| Compound | Symmetry | Method | Enthalpy of formation [eV per atom] |
|---|---|---|---|
| chalcopyrite AgAlS2 | I-42d | optB86b-vdW | -0.87 |
| Ti4IrCo | P4/mmm | PET-OMat-S (machine-learned potential) | -0.50 |